First-principles data

YAG (Y3Al5O12) in Ia-3d, B on Al's site, on the 24d site with 4 O neighbours at a mean 1.77 Å
functional: r2SCAN meta-GGA
displacement of B from the lattice site in charge state +1: 0.56 angstrom